Q: What does r2SCAN give for an O atom (bonded to 1 In, 1 Ga and 1 Zn; 2.69 Å from the defect) at an O vacancy (charge 0; the missing O was bonded to 2 In and 1 Ga; nearest metals Ga at 1.8 Å, In at 1.8 Å, In at 2.7 Å, Ga at 2.9 Å and Zn at 3.3 Å) in low-density non-crystalline InGaZnO4 (mass density 5.53 g/cm³) (remark: such values missed their lab check; a learned potential made the glass)?
A: The NQCC C_Q for ¹⁷O is -2.61 MHz and the quadrupole asymmetry parameter η is 0.34.

Task: estimate the HSE06 on r2SCAN geometries result for an O atom (of a hydroxyl; neighbours Ga at 1.94 Å (which has 4 O), Zn at 2.25 Å (4 O), In at 2.27 Å (5 O); H at 0.974 Å; 0.97 Å from the defect) at interstitial H (charge -1; as a hydroxyl; nearest metals Ga at 2.5 Å, In at 2.8 Å, Zn at 2.8 Å, Zn at 3.2 Å and Ga at 3.3 Å) in a-In–Ga–Zn–O with cation ratio In:Ga:Zn = 3:1:2 (remark: such values missed their lab check; a learned potential made the glass; it may ionize in a larger cell; metals trap two of the electrons, and in HSE06 such forms are almost never as stable as charge +1).
Answer: NQCC C_Q for ¹⁷O -6.07 MHz and quadrupole asymmetry parameter η 0.50